First-principles data

Within derived from strained cells' stresses (r²SCAN+rVV10), PbCsSb (No. 186) (temperature: 600, bands: hse06, carriers: holes, doping: 19) is found to have a longitudinal speed of sound of 2.5 km s⁻¹. Within derived from strained cells' stresses (r²SCAN+rVV10), PbCsP (No. 186) (temperature: 600, bands: hse06, carriers: holes, doping: 19) is found to have a longitudinal speed of sound of 2.8 km s⁻¹. BiCsSb (No. 12) (temperature: 600, bands: hse06, carriers: holes, doping: 19) was studied in derived from strained cells' stresses (r²SCAN+rVV10), where its longitudinal speed of sound equals 2.1 km s⁻¹.